Simulation summary

According to PBEsol, an individual In atom on the (110) surface of Al (remark: the same calculation in r2SCAN+rVV10 missed its lab check on metal adatoms) has an adsorption energy from the free atom (negative if bound) of -3.159 eV.
According to PBEsol on HSE06 geometries, a substitutional In impurity neighboring a substitutional Te impurity in Si (charge 0, spin 1/2, about C3v symmetry, nucleus: Si with 4 Si at 2.36 Å, 4.27 Å from the atom with the most spin, mean of 3 alike) (remark: the cell is far too small for this state) has a net spin on the atom (in its Voronoi cell) of 0.004 electrons.
At the HSE06 on r2SCAN geometries level, an O atom (bonded to 1 Ga and 3 Zn; 2.64 Å from the defect) at an O vacancy holding two H (charge +2; as one H on metal and a hydroxyl; the missing O was bonded to 1 Ga and 3 Zn; nearest metals Ga at 1.6 Å, Zn at 2.1 Å, Zn at 2.1 Å, Zn at 2.6 Å and In at 3.4 Å) in In-Ga-Zn oxide (amorphous, 1:3:6 metal atomic ratio) (remark: such values missed their lab check; a learned potential made the glass; the sign means little, as η is near 1) shows a quadrupole coupling C_Q of ¹⁷O of 2.84 MHz.
At the binary-encounter-Bethe (BEB) theory on Hartree-Fock orbitals with an ωB97M-V threshold level, gaseous Hf(SiH3)(NMe2)3 (name: tris(dimethylamido)(silyl)hafnium) (remark: not checked against measurements) shows a total electron-impact ionization cross section at 10 eV of 0.706 Å², a total electron-impact ionization cross section at 12 eV of 2.08 Å², a total electron-impact ionization cross section at 15 eV of 5.23 Å², a total electron-impact ionization cross section at 20 eV of 11.9 Å², a total electron-impact ionization cross section at 30 eV of 22.0 Å² and a total electron-impact ionization cross section at 50 eV of 29.9 Å².
According to r²SCAN, a free-standing (10-10) slab, 1.9 nm thick, of Pt2Al3 (P-3m1) (16-layer slab, Al-terminated on both sides) (remark: this method missed its lab check on elements' work functions) has a work function of 3.94 eV.
According to r²SCAN, an O atom (bonded to 2 Ga and 1 Zn at 1.81 to 1.93 Å) in amorphous ternary oxide containing gallium and zinc in a mole ratio of 1 to 1 (melt-quench model no. 6, without defects) (remark: such values missed their lab check; a learned potential made the glass) has a quadrupole coupling C_Q of ¹⁷O of 4.78 MHz and a field-gradient asymmetry η of 0.68.
According to rev-vdW-DF2//r2SCAN+rVV10, the etch step *RuF4 + *F → RuF5(g) (the Ru is an adatom, and takes F from the terrace) on Ru(10-10) + 4.4 F nm⁻² (terrace) (0.92 nm² surface cell) (remark: not checked against measurements; its electronic state is in doubt; r2SCAN+rVV10's magnetism here may be an artefact) has a reaction energy (to the adsorbed product in its lowest form found) of 0.43 eV.
At the r2SCAN on r2SCAN+rVV10 geometries level, the reaction Si-N + HCl → Si-Cl + H-N of one molecule with one Si-N bond in silicon-rich a-SiN:H ([H] = 13 at.%, cell composition Si52N56H16) (cleavage of one typical 1.75 Å bond between the attacked Si (bonded to 1 H, 3 N) and N (bonded to 3 Si, at 108° and 133° to the cleaved bond)) (remark: not checked against measurements; the glass is a bond-switching model) shows an energy of the molecule beside the bond before it reacts (relative to the free gas and the empty glass) of 1.53 eV.